Simulation summary

At the HSE06+rVV10 on r2SCAN+rVV10 geometries level, one Ni atom on a free-standing 1H-WSe₂ sheet with an O impurity on one Se site of the upper surface (at its adsorption site for approach from above, sheet supercell of 81 atoms) shows an E_HOMO vs. vacuum level on the side with the atom of -5.34 eV and a LUMO energy relative to the vacuum level on the atom's side of -3.47 eV.

According to RPBE, Al_Ir in fcc Ir in Fm3̄m (remark: the same calculation in PBEsol missed its lab check) has a V_rel of -0.6 Å^3, a slope of the defect formation energy versus biaxial strain in the (111) plane (tensile positive) of 18 meV/% and a ∂E_form/∂ε for [100] uniaxial loading with free lateral relaxation, tensile strain positive of 5 meV/%.

According to rev-vdW-DF2, SiFI₃ adsorbed on the Si-terminated CoSi₂(111) surface (remark: this method missed its lab check on binding energies) has a harmonic ΔG_ads at 200 °C, 10 Pa of 0.70 eV, a harmonic ΔG_ads at 300 °C, 10 Pa of 0.96 eV and a harmonic ΔG_ads at 400 °C, 10 Pa of 1.23 eV.

At the DFT-r2SCAN level, an In atom (bonded to 5 O and 1 H; to 6 O without the defect; 2.01 Å from the defect) at an O vacancy holding two H (charge 0; as two H on metals; the missing O was bonded to 1 In and 3 Ga; nearest metals Ga at 2.1 Å, Ga at 2.1 Å, In at 2.3 Å, Ga at 2.8 Å and In at 3.5 Å) in amorphous In-Ga oxide (In:Ga = 1:5) (remark: not checked against measurements; a learned potential made the glass; with the core hole its sign may differ) shows an In 1s BE shift (initial state only) vs. mean In BE of the defect-free film of 0.11 eV and an initial-state contribution to the In 1s binding energy shift, referenced to the same atom with no defect present of -0.09 eV.

According to ωB97M-V/C-PCM//B3LYP-D4 with no outer waters and a literature proton hydration energy, the aqueous equilibrium [MgCl(H2O)5]⁺ ⇌ [MgCl(OH)(H2O)4] + H⁺ (remark: the same calculation in ωB97M-V/SMD missed its lab check) has a pKa value at 25 °C of 12.6.

According to HSE06 on r2SCAN+rVV10 geometries, 3-layer GaSe with AbbA BccB CaaC stacking (stacking written from the bottom layer up, anion sites capitalized) (remark: not checked against measurements) has an E_VBM − E_vac(top) at 0.12 of the way from Γ to M of -5.828 eV, a wavefunction weight on layer 1 from the bottom at the valence band edge Ev of 24 %, a wavefunction weight on layer 2 from the bottom at the valence band edge Ev of 51 %, a wavefunction weight on layer 3 from the bottom at the valence band edge Ev of 26 %, a CBM energy at the Γ point referenced to the top-surface vacuum level of -3.586 eV and a share of the CBM partial charge density in layer 1 from the bottom of 31 %.

According to r2SCAN on HSE06 geometries, the (V_Si + Sb_Si) complex in diamond cubic Si in Fd3̄m (charge -2, spin 1/2, about D3d symmetry, nucleus: Sb with 6 Si at 2.82 to 2.83 Å, part of the defect, 2.82 Å from the atom with the most spin) (remark: probably depends on the cell's size; sensitive to the k-mesh) has a ¹²¹Sb nuclear quadrupole coupling constant of -156 MHz and a site spin magnetisation (Voronoi-cell integration) of 0.061 electrons.

According to r2SCAN+rVV10, the etch step COF2(g) → COF (on 1 O and 2 Sr) + F (on 3 Sr and 1 Ti) (COF2 breaking its C-F bond) on bare tetragonal SrTiO3(001), SrO-ended (1.21 nm² cell) (remark: not checked against measurements) has an E(product) − E(separated reactants) of -4.07 eV.

At the ωB97M-V//r2SCAN+rVV10 level, the reaction Al* + 3 F* + 2 Hacac(g) → Al vacancy + AlF(acac)2(g) + 2 HF(g) at a top Al atom (originally bonded to 5 F) on non-crystalline AlF₃ (surface unit cell of 1.39 nm²) (remark: r2SCAN+rVV10 missed its lab check on which materials etch; one site of one small amorphous model) shows an overall reaction energy, normalized per atom removed of 3.02 eV.

According to r2SCAN on r2SCAN+rVV10 geometries, an m-ZrO₂ (1̄01) slab in vacuum (P21/c, 5 cation layers) (uncovered surfaces) (remark: not checked against measurements) has a surface energy γ (mean of both faces) of 1.46 J/m2, an energy difference E − Em (m: bulk monoclinic P21/c phase) of 643.8 meV per cation and a size of the vacuum-level shift from one face to the other of 0.00 eV.

According to rev-vdW-DF2 on r2SCAN+rVV10 geometries, one O2 molecule on free-standing monolayer 1H-WS2 with two S vacancies, one in each face and as close as they can be (remark: r2SCAN+rVV10 missed its lab check on the few such cases measured; the molecule can also react with the sheet) has a ΔE_ads in the physisorption well (negative when bound) of -0.159 eV.

At the DFT-r2SCAN level, Pca2_1 ZrO₂:Ca with 3.12% Ca on the cation sublattice and 1.56% compensating plus 1.56% uncompensated V_O on the O sublattice (σ = 0, one Zr₃₁CaO₆₂ SQS supercell, coherent polarization reversal with polar/spacer layer exchange) (remark: not checked against measurements) shows a polarization switching barrier of 37.2 meV per formula unit, an energy difference between the reversed and initial states at fixed dopant positions of 18.1 meV per formula unit and a Psp (half the switching charge along c) of 50.8 μC cm⁻².